First-principles data

Within r2SCAN meta-GGA, triclinic Mg$_2$N$_3$V [#2] is found to have a density of 4.04 g/cm³ and a cohesive energy of 4.84 eV/atom.
orthorhombic Cd$_2$NbO$_7$Ta [#74] was studied in r2SCAN meta-GGA, where its density equals 7.23 g/cm³, its energy above competing phases equals 7 meV/atom and its cohesive energy equals 5.74 eV/atom.
Within r2SCAN meta-GGA, ZnSnTeO6 [P312] is found to have a formation energy of -1.40 eV/atom.
monoclinic HgLa$_2$O$_6$Pd [#14] was studied in HSE06 hybrid DFT, where its calculated band gap equals 2.40 eV.
Within r2SCAN meta-GGA, orthorhombic InLa$_3$S$_6$ [#18] is found to have a formation energy of -2.09 eV/atom.
Within r2SCAN meta-GGA, Maddrell's salt (sodium metaphosphate) is found to have a voltage for the loosest Na atom of 5.98 V, a volume that the loosest Na atom takes up of 1.9 Å³, a binding energy of the loosest Na atom of 5.98 eV, a change of the cell's net moment with one Na atom removed of 1 μB and a voltage at which the first Na leaves of 5.98 V.
Within r2SCAN+rVV10, triclinic As$_4$Li$_3$O$_{12}$ [#2] is found to have a Young's modulus of 135 GPa.
Within r2SCAN meta-GGA, cubic LaPd$_6$S$_4$Se$_4$Th [#195] is found to have a volume of 20.7 Å³/atom.
The (102) surface of Ti2GaGe3 [Pmma] was studied in r2SCAN meta-GGA, where its work function equals 4.69 eV.
orthorhombic Bi$_5$Br$_4$I$_4$O$_8$Y$_3$ [#35] was studied in HSE06 hybrid DFT, where its calculated band gap equals 3.11 eV.
Within GGA-PBEsol, monoclinic BCo$_{10}$Ni$_2$P$_{11}$ [#6] is found to have a density of 6.72 g/cm³, an energy above competing phases of 45 meV/atom and a states at Fermi level of 0.46 per eV per atom.
Within r2SCAN+rVV10, AgRhS2 [R-3m] (elements: metals) is found to have an energy of the cheapest swap of two unlike atoms of 3.69 eV.